Calculated properties

AM05 predicts that ordered MgGe0.5Si0.5O3 (Cc, monoclinic) has a direction-averaged hole mass mh (harmonic mean) of 2.342 m0.

DFT-LDA predicts that PbC (P-6m2) has a mean atomic volume of 16.3 Å³ per atom.